First-principles data

At the r2SCAN+rVV10 level, K3Cu5Se5 (C2221) (wavelength: 633, thickness: 10) shows an a* (CIE 1976 L*a*b*) of 17, a b* (yellowness/blueness) of -12, a CIE 1976 a,b chroma of 21, a flat-surface solar absorptance of 64 %, a light transmittance τv of a layer of thickness 10 nm under daylight illumination of 96 % and a photon-energy span of the hyperbolic band of 1.34 eV.

According to GGA-PBEsol, AlCrZr12N16 (P4/mmm) (wavelength: 555, thickness: 200) has an a* (CIE 1976 L*a*b*) of 3, a b* (yellowness/blueness) of -17, a CIE 1976 a,b chroma of 17, a flat-surface solar absorptance of 50 %, a light transmittance τv of a layer of thickness 200 nm under daylight illumination of 5 % and a photon-energy span of the hyperbolic band of 0.00 eV.

At the r²SCAN level, La4Ta4W5O27 (P-3c1) (wavelength: 633, thickness: 10) shows an a* (CIE 1976 L*a*b*) of 26, a b* (yellowness/blueness) of 40, a CIE 1976 a,b chroma of 48, a flat-surface solar absorptance of 47 %, a light transmittance τv of a layer of thickness 10 nm under daylight illumination of 87 % and a photon-energy span of the hyperbolic band of 0.00 eV.

At the r²SCAN level, Sc3HfN4 (Cmmm) (wavelength: 633, thickness: 10) shows an a* (CIE 1976 L*a*b*) of -1, a b* (yellowness/blueness) of -32, a CIE 1976 a,b chroma of 32, a flat-surface solar absorptance of 46 %, a light transmittance τv of a layer of thickness 10 nm under daylight illumination of 95 % and a photon-energy span of the hyperbolic band of 0.00 eV.

According to r²SCAN, ScHfN2 (R-3m) (wavelength: 633, thickness: 10) has an a* (CIE 1976 L*a*b*) of -7, a b* (yellowness/blueness) of 99, a CIE 1976 a,b chroma of 99, a flat-surface solar absorptance of 24 %, a light transmittance τv of a layer of thickness 10 nm under daylight illumination of 90 % and a photon-energy span of the hyperbolic band of 0.00 eV.